lutetium niobate [P2/c]; r2SCAN meta-GGA; mean distance from the Lu site to its 6 nearest neighbours: 2.289 Å
Lu<sub>4</sub>S<sub>4</sub>SeTe [C2/m]; HSE06 hybrid DFT; mean distance from the Lu site to its 6 nearest neighbours: 2.756 Å
BaLu<sub>2</sub>Se<sub>6</sub>Sr [Cm]; r2SCAN meta-GGA; mean distance from the Lu site to its 6 nearest neighbours: 2.798 Å